First-principles data

SevenNet-0 (machine-learned potential) run on TaPd (No. 123) (remark: without LO-TO splitting) finished: highest phonon wavenumber at q = 0 (without LO–TO splitting) = 108 1/cm